Computed values

Ta2NbV3C3 (P3m1); PBEsol (remark: without LO-TO splitting); highest zone-center phonon frequency 669 cm-1
TlInBr2Cl (P1); HSE06; calculated band gap 1.91 eV
α-anhydrous magnesium sulfate, at 2.5 GPa; r²SCAN; elastic Debye temperature 672.7 K
PbCO2Cl (C2/m, #12); HSE06; calculated band gap 4.30 eV
CaIrMnSi2 (I-4m2, #119); PBEsol; net magnetic moment 0.48 μB/atom
zinc blende Si0.5Ge0.5, -1% biaxial strain in the (110) plane; GFN1-xTB (tight binding); energy relative to the unstrained cell 2.125 meV/atom; mean in-plane stress, positive in tension -1.513 GPa
Sc3Ru2In3 (P-62m); PBEsol; calculated band gap 0.00 eV
ordered Ca2Se0.5S2.5 (Cm, #8), on the lattice of Ba4SeS5; HSE06 (remark: doubtful: a control may not isolate what it is meant to, or may not be quite as described); calculated smallest direct gap 2.838 eV
Lu2N (R-3m, #166); r²SCAN; phonon-limited resistivity at 300 K 36.5 μΩ cm
Ba3SrTaNbO9 (P3m1, #156); HSE06 (remark: doubtful: it includes the strain energy of another functional's geometry); energy of mixing from Ba3SrTa2O9 and Ba3SrNb2O9 in the P-3m1 structure -0.199 meV/atom
MgGaAlS2Te2 (P1, #1); r²SCAN; volume 27.4 Å³/atom
CoPt8 (I4/mmm, #139), -0.75% biaxial strain in the (001) plane; r²SCAN; lowest optical phonon at the zone centre (negative if imaginary) 91.69 cm⁻¹
C15 NbCr2, +1.5% biaxial strain in the (001) plane, other dimensions held; r²SCAN (remark: without LO-TO splitting); highest zone-center phonon frequency 385 cm-1
ordered Ba0.5Sr0.5Si2 (F-43m, #216); PBEsol; bulk modulus 33 GPa
MnCo2In (Fm-3m, #225); HSE06 (remark: doubtful); volume 15.5 Å³/atom
PdAl (R-3m, #166); r²SCAN; bulk modulus 172 GPa
pyrite-type magnesium dioxide, +3% uniaxial strain along [001]; WC; energy relative to the unstrained cell 5.319 meV/atom; uniaxial stress, positive in tension 5.697 GPa
MgGa2HfO6 (R3), +2.4% uniaxial strain along [11-20], other dimensions held; HSE06; calculated band gap 5.19 eV
ordered SnS0.2Se0.6Te0.2 (I4mm, #107); PBEsol; calculated band gap 0.00 eV
LaSbO3 (R3m, #160); r²SCAN; lowest optical phonon at the zone centre (negative if imaginary) 122.0 cm⁻¹; mean lattice thermal conductivity at 300 K 2.745 W/(m K); lattice thermal conductivity across the c axis at 300 K 3.091 W/(m K); lattice thermal conductivity along the c axis at 300 K 2.052 W/(m K); mean lattice thermal conductivity at 300 K with a single isotope of each element 2.748 W/(m K)
GaAl2BSb4 (R3m, #160); PBEsol; volume 26.1 Å³/atom
La2Fe2O3S2 (I4/mmm); optB88-vdW; volume 16.0 Å³/atom
Bi2STeCl2 (P3m1, #156), +2% uniaxial strain along [0001]; rVV10; lowest optical phonon at the zone centre (negative if imaginary) 20.10 cm⁻¹
ZrRu3Si2 (P6/mmm, #191); HSE06; calculated band gap 0.00 eV